{"compound": "CaIrO3", "space_group": "Cmcm", "system": "S substituting for O (4-fold site), 1 in 18", "method": "rVV10", "density of states N(E) averaged over approximately EF ± 0.4 eV [states/eV per atom]": 0.534}
{"compound": "O4PdSr2", "space_group": "Pbam", "method": "DD-r²SCANH", "computed largest gap near EF [eV]": 2.409, "computed energy gap between occupied and unoccupied states [eV]": 2.409}
{"compound": "NaZn2AlSeS3", "space_group": "Cm", "method": "r²SCAN", "Debye temperature from elastic wave velocities [K]": 301.8}
{"compound": "Ge3Nb3Ti2", "space_group": "P63/mcm", "system": "Zr_Ti, substitution level 1/8", "method": "PBEsol", "density of states N(E) averaged over approximately EF ± 0.4 eV [states/eV per atom]": 0.877}
{"compound": "CsVCl6", "space_group": "F-43m", "system": "Ge substituting for V, 1 in 4", "method": "PBEsol", "substitutional energy [eV]": 2.65}
{"compound": "Sb4Ta5", "space_group": "I4/m", "system": "V_Ta× (13-fold site), 27-atom supercell", "method": "r²SCAN+SOC", "density of states N(E) averaged over approximately EF ± 0.4 eV [states/eV per atom]": 0.443}
{"compound": "SeZn", "system": "Ni_Zn, Ni doping level: 6.25%", "method": "PBEsol", "net spin magnetization integrated over the cell [μB]": 2, "maximum local spin moment [μB]": 1.124}
{"compound": "Co2PdNi", "space_group": "P-6m2", "system": "(11-20) surface, 6.4 Å film", "method": "PBEsol", "mean NN distance [Å]": 2.393, "film thickness t from the outermost nuclear positions [Å]": 5.534, "closest atom–atom distance [Å]": 2.305}
{"compound": "Pt5S4Se5Te", "space_group": "P3m1", "system": "V_Pt× (site 4 of 5), 45-atom supercell", "method": "rVV10", "density of states N(E) averaged over approximately EF ± 0.4 eV [states/eV per atom]": 0.370}
{"compound": "RhSn2", "space_group": "I4/mcm", "method": "r²SCAN", "unit-cell edge length a [Å]": 6.429, "lattice constant c [Å]": 5.724, "ρ [g cm⁻³]": 9.554, "mean NN distance [Å]": 2.801, "closest atom–atom distance [Å]": 2.801, "experimental value": "a = 6.411, c = 5.654 Å (CuAl2 type); RhSn2 (CoGe2 type): density 9.39 g/cm³ (low-temperature form)"}
{"compound": "Ti2Fe", "space_group": "I4/mmm", "system": "(110) surface, 12.5 Å film", "method": "HSE12", "computed bandgap [eV]": 0.00}
{"compound": "Ba2LaTi3O9", "space_group": "P2/m", "system": "Mo substituting for Ti (site 2 of 2), 1 in 6", "method": "r²SCAN", "density of states N(E) averaged over approximately EF ± 0.4 eV [states/eV per atom]": 0.155, "DOS spin polarization near EF [%]": -49.39, "net spin magnetization integrated over the cell [μB]": 2, "maximum local spin moment [μB]": 1.411}